Simulation summary

Calculations on the band of the O-H stretch of hydrogen-bonded OH bonded to Si (the higher in wavenumber of 2 such; one mode per cell) at the reacting site after the step Al-O-H* + Hf(NMe2)4 → Al-O-Hf(NMe2)3* + HNMe2 (earlier: AlMe3 monomer binds at O-H and loses Me as CH4, then H2O replaces the grafted group's Me with OH, releasing CH4 (twice)) on α-cristobalite SiO2(101) with a single-silanol density of 4.9 nm⁻² (1.6 nm² cell) with r2SCAN+rVV10 (remark: such values missed their lab check in r2SCAN+rVV10; the product may have lower forms; rough for a hydrogen-bonded group) yield a ν_anh (Morse estimate) of 2866 cm-1.